Computed values

Crystal	Case	Method	Remark	Adsorption energy E_ads of the reactant (negative = exothermic) [eV]
α-cristobalite SiO2(101) with a single-silanol surface concentration of 4.9 × 10¹⁴ cm⁻²	reaction O-Al(iBu)2* + H → O-Al(iBu)* + isobutane (ligand's removal by a hydrogen atom; following O-H* + Al(iBu)3 → O-Al(iBu)2* + isobutane; the grafted Al is bonded to one O and one OH of the surface), periodic cell with a 1.63 nm² cross section	r2SCAN+rVV10	not checked against measurements; no other adsorption site was searched	-0.10